DFT results

transition-state theory on r2SCAN+rVV10 predicts that (cyclopentadienyl)tris(dimethylamido)hafnium adsorbed on a full inhibitor layer of ethanethiol (bound by EtSH → C2H5S* + ½ H2; 6.1 per nm²) on W(110) (clean surface) (1.48 nm² periodic slab, gas held at 10 Pa) (remark: not checked against measurements; with estimated vibrations) has a log10 θeq of the intact molecule at 250 °C, neglecting reactions of -11.2. transition-state theory on rev-vdW-DF2//r2SCAN+rVV10 predicts that bis(tert-butylimido)bis(dimethylamido)molybdenum adsorbed on a full inhibitor layer of pyridine (bound by pyridine → C5H4N* + ½ H2; 4.6 per nm²), less one molecule per cell, on Mo(110) (clean surface) (1.54 nm² periodic slab, gas held at 10 Pa) (remark: not checked against measurements; its electronic state is in doubt; with estimated vibrations) has a log10 θeq of the intact molecule at 250 °C, neglecting reactions of -9.1.